Computed values

| Crystal | Space group | System | Functional | Remark | Result |
|---|---|---|---|---|---|
| SnPb₄STe₄ | I4/mmm | [001] axis strained uniaxially by -0.8% | PBEsol | - | energy relative to the unstrained cell 0.848 meV/atom; uniaxial stress, positive in tension -1.068 GPa |
| PbPd₂Sc₂ | P4/mbm | +1.5% (110) biaxial strain | HSE06 | doubtful | energy relative to the unstrained cell 4.065 meV/atom |
| BiBa₃As₄ | Immm | +2.25% [001] uniaxial strain, lateral dimensions fixed | optB88-vdW | - | energy relative to the unstrained cell 3.376 meV/atom; uniaxial stress, positive in tension 1.365 GPa |
| InAl3Sb2As2 | R3m | -0.75% biaxial strain in the (0001) plane | mBEEF | - | energy relative to the unstrained cell 1.348 meV/atom; mean in-plane stress, positive in tension -1.020 GPa |